Calculated properties

Mg3Ni4P4 in Immm | r2SCAN meta-GGA | elastic constant (C44) 76.0 GPa | elastic constant (C55) 47.8 GPa | elastic constant (C66) 52.6 GPa
C10H13Br2N in Fdd2 | r2SCAN+rVV10 | volume 10.4 Å³ per atom
Au2Ca2Ge in C2/c | r2SCAN meta-GGA | plasma frequency 2.52 eV | rms Fermi velocity 4.51 ×10⁵ m/s | resistivity times mean free path 38.5 ×10⁻¹⁶ Ω m² | lowest plasma frequency 2.16 eV | highest plasma frequency 3.09 eV | resistivity times mean free path along best axis 30.6 ×10⁻¹⁶ Ω m²
MoCr2Ga in P42/mmc | r2SCAN meta-GGA | nearest neighbours (Cr–Cr) 2.38 Å | nearest neighbours (Mo–Mo) 2.43 Å | nearest neighbours (Cr–Ga) 2.68 Å
CrVO4 in P21 | r2SCAN+U | magnetisation 0.59 T
Ag2AlBaTe4 in I-42m | r2SCAN+rVV10 | states at the Fermi level 0.40 per eV per atom
F2O2Te in P4/mmm | r2SCAN+rVV10 (remark: elastically unstable) | elastic constant (C11) 371 GPa | elastic constant (C12) 9.8 GPa | elastic constant (C13) 0.9 GPa | elastic constant (C33) 19.5 GPa | elastic constant (C44) -1.0 GPa | elastic constant (C66) 54.3 GPa
C12H13ClN2O in Pmn2_1 | r2SCAN+rVV10 | distance to the next valence band 0.00 eV
Mg2TiZr2 in I4/mmm | r2SCAN meta-GGA | nearest neighbours (Zr–Ti) 3.01 Å | nearest neighbours (Mg–Mg) 3.05 Å
HoP3Zn3 in P6_3/mmc | r2SCAN meta-GGA (remark: 4f levels left out) | computed least direct gap 1.52 eV
MnNpO6Ti in P-31c | r2SCAN+U | energy of formation -2.91 eV per atom
CoNi in Pmma | r2SCAN with spin–orbit coupling | orbital moments (spins along c, Co) 0.070 μB | orbital moments (spins along c, Ni) 0.040 μB | orbital moments (spins along a, Co) 0.066 μB | orbital moments (spins along a, Ni) 0.040 μB
O3TeZn in Pnma | r2SCAN meta-GGA | electron density of states mass 2.5 m_e | effective density of conduction states at 300 K 9.9e+19 per cm³ | distance to the next conduction band 0.00 eV | hole mass 1.3 m_e | hole density of states mass 1.5 m_e | effective density of valence states at 300 K 4.6e+19 per cm³
C2InNb4P in P-6m2 | r2SCAN meta-GGA | unscreened plasma energy of free electrons 4.26 eV | least unscreened plasma energy over polarisations 3.09 eV | lowest plasmon 20.35 eV | sunlight absorbed by an opaque piece 46 % | daylight through a 10 nm film 21 % | width of hyperbolic range 0.00 eV
Ag7Ga2Mg3 in I4/mmm | r2SCAN meta-GGA | states at the Fermi level 0.25 per eV per atom
C10H14MnN8O2 in P-1 | r2SCAN+rVV10 | quadrupole coupling size (O) 7.45 MHz | highest NQR line (O) 2.08 MHz